r²SCAN+rVV10 run on Pt(110)/RbHgF3(110) stack, fit 2 finished: shortest distance across the interface = 2.02 angstrom, interface dipole = -0.390 eV
r²SCAN+rVV10 run on R-3m PtTe(0001) on P-3m1 MgI2(0001) (remark: this method failed a lab check: work of separation) finished: W_sep = 0.290 J/m^2